Simulation summary

Compound, Space group, Theory, Result
Sc3MgS, Pm-3m, r2SCAN meta-GGA, interband contribution to ε_2 at 0.5 eV 22; interband contribution to ε_2 at 0.75 eV 23; interband contribution to ε_2 at 1 eV 25; interband contribution to ε_2 at 1.25 eV 20; interband contribution to ε_2 at 1.5 eV 19; interband contribution to ε_2 at 2 eV 18
Ba5Al2Se8, "Cmce, no. 64", r2SCAN+rVV10, nearest-neighbour bond length d(Al–Se) 2.35 Å; nearest-neighbour bond length d(Ba–Se) 3.11 Å
lacunar spinel AlV4S8, "F-43m, no. 216", r2SCAN with spin–orbit coupling, spin part of the magnetisation 0.26 T
KTlSnF6, "P-31c, no. 163", r2SCAN meta-GGA, electron DOS mass m_de 0.81 mₑ; electron effective density of states (Nc) at 300 K 1.8e+19 per cm³; energy offset of the second conduction band from the first 0.76 eV; effective mass (holes) 2.2 mₑ; valence-band density-of-states effective mass 3.2 mₑ; 300 K effective density of valence-band states N_V 1.4e+20 per cm³
NiAs-type CrTe, -, r2SCAN meta-GGA, maximum ρλ over the transport axes 35.8 ×10⁻¹⁶ Ω m²; transport spin polarization P_t 100 %
UCoAs2, "P4/nmm, no. 129", r2SCAN meta-GGA, maximum ρλ over the transport axes 82.7 ×10⁻¹⁶ Ω m²; transport spin polarization P_t -67 %
MoSb4O12, "I4/mmm, no. 139", r2SCAN+U, EFG V_zz (Mo) -3.24 ×10²¹ V/m²; electric field gradient asymmetry η at the molybdenum nucleus 0.00; absolute value of the nuclear quadrupole coupling constant of molybdenum 1.72 MHz; frequency of the uppermost Mo NQR line 0.517 MHz; EFG V_zz (Sb) -13.8 ×10²¹ V/m²; electric field gradient asymmetry η at the antimony nucleus 0.71
Rh9Ir2Zn, "P4/mmm, no. 123", r2SCAN meta-GGA, shear modulus of elasticity 147 GPa; elastic modulus 374 GPa; Poisson ratio (ν) 0.27; D_calc 13.8 g/cm3; B 277 GPa; universal elastic anisotropy index 0.23
Ag2SbS3, "Immm, no. 71", r2SCAN meta-GGA, real part of the dielectric function at 633 nm 6.0; imaginary relative permittivity (2nk) at 633 nm 5.7
NiSc2B4O10, P21/c, r2SCAN+U, depth of the opposite-spin VBM below the overall VBM 0.64 eV; onset of opposite-spin states above the bottom of the conduction band 0.26 eV
Mn5Co3, Cmmm, r2SCAN meta-GGA, volume scaling exponent of the magnetic moment 0.59; B 144 GPa
NbMn6Ge6, "P6/mmm, no. 191", r2SCAN meta-GGA, magnetic moment per atom 0.00 μ_B/atom